We ran PBEsol on Sn substituting for In (9-fold site) in La5In3O (Fmmm) (1 in 12) and found that its substitution energy is -0.82 eV.

We ran r2SCAN on the point defect W_Si in Co3Si (No. 194) (on 1 of 6 sublattice sites) and found that its substitution energy is 1.38 eV.

When the point defect Mo_Mn in full-Heusler Co2MnGa (on 1 of 8 sublattice sites) is calculated with PET-OMat-S (machine-learned potential), the substitution energy is 0.25 eV.

We ran SevenNet-l3i5 (machine-learned potential) on the point defect Ta_Nb (site 1 of 2) in ZrNb2MoS8 (No. 156) (on 1 of 6 sublattice sites) (remark: doubtful: it includes the strain energy of another functional's geometry) and found that its substitution energy is -0.11 eV.

When Hf substituting for Ta (14-fold site) in Ta8V (I4/mmm) (1 in 24) is calculated with PET-OMAD-S (machine-learned potential), the substitution energy is 0.30 eV.

When the point defect Sn_Ge in GdCuGe (No. 194) (on 1 of 8 sublattice sites) is calculated with MACE-MPA-0 (machine-learned potential), the substitution energy is 0.52 eV.

When the point defect Cd_Pd in Pd4Ag3Cu (No. 12) (on 1 of 16 sublattice sites) is calculated with r2SCAN, the substitution energy is -0.65 eV.

We ran r²SCAN+rVV10 on the point defect C_Zn in zinc telluride (ZnTe) (No. 181) (on 1 of 12 sublattice sites) and found that its substitution energy is 5.66 eV.

We ran PBEsol on the point defect S_P in Cd3PCl3 (No. 6) (on 1 of 4 sublattice sites) and found that its substitution energy is -0.14 eV.

We ran PBEsol on Be substituting for Si in hexagonal WSi2 (P6222) (1 in 18) and found that its substitution energy is -0.34 eV.

When the point defect As_S in Sc2GeS (No. 166) (on 1 of 7 sublattice sites) is calculated with PBEsol (remark: doubtful), the substitution energy is 1.44 eV.

When the point defect Ba_K (8-fold site) in K3ZnF6 (No. 87) (on 1 of 9 sublattice sites) is calculated with r2SCAN, the substitution energy is -6.12 eV.